DFT results

GGA-PBEsol run on Ar at the Σ9 (221)[1-10] symmetric tilt grain boundary in bcc Mo, one solute atom per 0.89 nm² (remark: the same calculation in r2SCAN missed its lab check) finished: solute segregation energy to the lowest-energy site from a substitutional site in bulk Mo (negative if bound) = -2.26 eV
GGA-PBEsol run on Ni at the coincidence interface of Mo(110) with N-terminated WC-type TaN(0001), one solute atom per 1.05 nm², matched at 15:14 surface cells, rotated by 0.4°, TaN strained by 1.4% and -0.7% (remark: not checked against measurements; an idealized interface, with no sites tried inside the TaN) finished: solute segregation energy to the lowest-energy site from a substitutional site in bulk Mo (negative if bound) = -0.53 eV
r2SCAN+rVV10 run on Sn at the coincidence interface of Mo(110) with two sheets of graphene, substitution on the most open Mo site at one solute atom per 1.12 nm², 16:22 surface-cell supercell, twisted 6.2°, graphene strained by -0.1% and -2.6% (remark: not checked against measurements; an idealized interface, with no sites tried inside the graphene) finished: segregation energy ΔE_seg from a bulk Mo substitutional site (negative if bound) = -1.61 eV
r2SCAN meta-GGA run on interfacial Ar at coincident Mo(110)/TiN(001), solute replacing Mo, d = 1.0 Å from the interface plane, solute density 1/0.84 nm⁻², coincidence cell 12:10, twist 26.2°, ε(TiN) = -1.9%, -4.1% (remark: not checked against measurements; an idealized interface, with no sites tried inside the TiN) finished: segregation energy ΔE_seg from a bulk Mo substitutional site (negative if bound) = -3.05 eV